crystal & case & theory & length of the terminal Se–oxo bond [Å] \\
\hline
[SeO4]2− in water & tetrahedral geometry, singlet state & B3LYP-D4/C-PCM with no outer waters & 1.664 \\